We ran r2SCAN meta-GGA on Ba incorporated on the Zr sublattice in ordered Hf0.5Zr0.5O2 (P-1) (ordered alloy) and found that its Bader charge of the Ba atom (defect charge +4) is 1.60 e, its Bader charge of the Ba atom (defect charge 0) is 1.56 e and its Bader charge of the Ba atom (defect charge -2) is 1.52 e.